First-principles data

Task: estimate the r²SCAN result for a barium atom occupying a boron lattice site (Ba_B) in zinc-blende boron phosphide (F-43m).
Answer: Bader charge of the Ba atom (defect charge +1) 1.08 e, Bader charge of the Ba atom (defect charge 0) 1.06 e and Bader charge of the Ba atom (defect charge -1) 1.05 e

Q: What does r²SCAN give for a barium atom occupying a lithium lattice site (Ba_Li) in ferroelectric lithium niobate?
A: The Bader charge of the Ba atom (defect charge +1) is 1.51 e.